When Fe6GeGa in P-6m2 is calculated with optB88-vdW (remark: doubtful: it includes the strain energy of another functional's geometry), the E_f is -0.08 eV/atom.

We ran r²SCAN+SOC on the (100) surface of Y4ScAs5 in I4/m (9.0 Å film) and found that its VBM depth below vacuum is 4.13 eV.

We ran PET-MAD-S 1.6 (machine-learned potential) on BaBr2H in No. 10 and found that its volume per atom is 29.0 Å³/atom.

We ran r²SCAN on an In-for-Ga substitution in BGa2Mg3Ru3 in No. 157 (1 out of 6) and found that its N(E) within ~0.4 eV of EF is 0.532 states/eV per atom.

When ordered W0.4Mo0.6SSe in No. 8 is calculated with r²SCAN+D3(BJ), the mh* (harmonic average over directions) is 0.798 m0.

We ran PET-MAD-S 1.6 (machine-learned potential) on Pd2SbSr in No. 62 and found that its B0 is 82 GPa.

We ran GGA-PBEsol on a neutral Y antisite on the Pt site (site 4 of 4) in AgPt9Y2 in No. 123 (24-atom supercell, referenced to the pure elements) and found that its energy of formation is -1.90 eV.

We ran LDA on AtIPb in No. 8 and found that its volume per atom is 40.4 Å³/atom.